{"formula": "Pb6Zn4Se4TeS5", "sg": "No. 6", "case": "using the Pb6Sn4Se4TeS5 cell parameters", "xc": "PBEsol", "hole mass (harmonic mean over directions) [m_e]": 0.635}
{"formula": "Ir5Ni2Si2Ge2", "sg": "No. 156", "xc": "MACE-MPA-0 (machine-learned potential)", "formation energy [eV/atom]": -0.3}
{"formula": "NaIn2Br3", "sg": "C2/m", "case": "C2 order with 50% unlike pairs", "xc": "CAM-B3LYP", "remark": "doubtful: it includes the strain energy of another functional's geometry", "energy relative to the Immm order [meV/atom]": -0.282}
{"formula": "beta-krypton difluoride", "case": "at 4 GPa", "xc": "HSE06+D3", "electron effective mass [m_e]": 0.93}
{"formula": "TiCo4Cu", "sg": "No. 216", "case": "using the TiCo4Pt cell parameters", "xc": "MACE-MPA-0 (machine-learned potential)", "bulk modulus [GPa]": 165}
{"formula": "MgZnHg2SeTe3", "sg": "Aem2", "xc": "PBEsol", "energy relative to the Pmm2 order [meV/atom]": -8.097}
{"formula": "CdBi2S4", "sg": "No. 12", "xc": "mBEEF", "remark": "doubtful: it includes the strain energy of another functional's geometry", "formation energy [eV/atom]": -0.4}
{"formula": "In2Al6As7Sb", "sg": "P3m1", "xc": "SCAN+rVV10", "volume [Å³/atom]": 25}
{"formula": "wurtzite HgS", "sg": "P63mc", "xc": "HSE06", "calculated smallest direct gap [eV]": 0.459, "measured": "HgS (red HgS, P3121): band gap = 2.1 eV"}
{"formula": "CuAlSTe", "sg": "No. 1", "xc": "MACE-MPA-0 (machine-learned potential)", "transverse speed of sound in a polycrystal [km/s]": 2.159, "elastic Debye temperature [K]": 252.2}
{"formula": "In3AlP2Sb2", "sg": "No. 156", "xc": "PET-OMAD-S (machine-learned potential)", "volume [Å³/atom]": 28}
{"formula": "Cd3Hg5O8", "sg": "No. 1", "case": "at 8 GPa", "xc": "GAM", "calculated smallest direct gap [eV]": 0.734}
{"formula": "Ba2BiTaO6", "sg": "No. 12", "case": "under uniaxial strain of -3% in the [010] direction", "xc": "PBEsol", "energy relative to the unstrained cell [meV/atom]": 7.087, "uniaxial stress, positive in tension [GPa]": -4.735}
{"formula": "CsCl-type AgSc", "case": "biaxially strained by -0.5% in the (001) plane", "xc": "PBEsol", "density of states within about 0.2 eV of the Fermi level [states/eV per atom]": 0.859, "mean Fermi velocity [10⁵ m/s]": 4.338, "energy relative to the unstrained cell [meV/atom]": 0.088, "mean in-plane stress, positive in tension [GPa]": -0.257}
{"formula": "NaGaTe2", "sg": "No. 115", "xc": "r2SCAN", "volume [Å³/atom]": 34}
{"formula": "BaSn3O4", "sg": "P-62c", "xc": "PBEsol+D3(BJ)", "calculated band gap [eV]": 1.8}